Calculated properties

Compound & Space group & Functional & Result \\
\hline
BaZnSi3O8 & P-1 & DFT-r2SCAN & frequency of the highest polar LO mode 1179 1/cm \\
orthorhombic PbYCuS3 & Pnma & DFT-r2SCAN & phonon contribution to the Helmholtz free energy (T = 50 K) 29 meV atom⁻¹; phonon contribution to the Helmholtz free energy (T = 100 K) 24 meV atom⁻¹; phonon contribution to the Helmholtz free energy (T = 200 K) 1 meV atom⁻¹; phonon contribution to the Helmholtz free energy (T = 298 K) -32 meV atom⁻¹; phonon contribution to the Helmholtz free energy (T = 600 K) -176 meV atom⁻¹; phonon contribution to the Helmholtz free energy (T = 1000 K) -427 meV atom⁻¹ \\